First-principles data

We ran rVV10 on tetragonal CSe2 (P4_2/mnm) (at 4 gigapascals) and found that its effective mass of electrons is 0.55 mₑ.